DFT results

r2SCAN+D3(BJ) run on C18H18Cl2N2O2 (space group P-1), (010) biaxial strain, ε = -2% finished: me* = 3.45 mₑ
rev-vdW-DF2 run on 2H-tungsten telluride (space group P63/mmc), pressurized to 3 GPa finished: me* = 0.37 mₑ